Simulation summary

YGdO₃ in P3m1, #156 was studied in HSE (remark: doubtful: the step to a band edge, which was taken from another method's bands, may not hold here), where its theoretical electronic band gap equals 5.7 eV. MgZn2Te3 in P3m1 (-1.6% biaxial strain in the (11-20) plane) was studied in r²SCAN, where its theoretical electronic band gap equals 1.8 eV.